Simulation summary

formula	symmetry	system	method	result	measured
rhombohedral Al<sub>6</sub>Ge<sub>5</sub>	#167	-	PBE0	theoretical widest gap near the Fermi level 1.637 eV; theoretical gap between filled and empty levels 1.637 eV	-
tetragonal Ni<sub>2</sub>VTa<sub>5</sub>	#115	-	PET-OMat-S (machine-learned potential)	transverse speed of sound in a polycrystal 2.469 km/s; elastic Debye temperature 327.1 K	-
monoclinic RuSr<sub>3</sub>C<sub>4</sub>	#12	(010) surface, 7.5 Å film	r2SCAN	theoretical band gap 0.00 eV	-
2H-WSe<sub>2</sub>	-	-	r²SCAN+D3(BJ)	lattice constant a 3.297 Å; lattice constant c 13.08 Å	a = 3.29, c = 12.95 Å (hexagonal)